DFT results

Formula	Symmetry	Method	Birefringence at 589 nm	Refractive index at 589 nm	Calculated height of the onset of absorption above the band gap [eV]
Hg3Ta2O2F8	C2/m	an independent-particle absorption spectrum (r2SCAN+rVV10, shifted to HSE06's gap)	0.714	2.04	0.19
HgIn2Se2	P-6m2	an independent-particle absorption spectrum (r2SCAN+rVV10, shifted to HSE06's gap)	0.305	3.12	0.08
LiMg2TcN4	Cmc2_1	an independent-particle absorption spectrum (r2SCAN, shifted to HSE06's gap)	0.036	2.57	0.05
Sn3O4 (tritin tetroxide)	P2_1/c	an independent-particle absorption spectrum (r2SCAN+rVV10, shifted to HSE06's gap)	0.195	2.53	0.33
cubic CdO2	Pa-3	an independent-particle absorption spectrum (r2SCAN, shifted to HSE06's gap)	0.000	1.95	0.08
Ag5Hg4P8Cl5	C2/m	an independent-particle absorption spectrum (r2SCAN+rVV10, shifted to HSE06's gap)	0.348	2.95	0.57
KCa4Ta3S12	I-42d	an independent-particle absorption spectrum (r2SCAN, shifted to HSE06's gap)	0.063	2.35	0.05
Ba2HfS4	I4/mmm	an independent-particle absorption spectrum (r2SCAN+rVV10, shifted to HSE06's gap)	0.038	2.68	0.28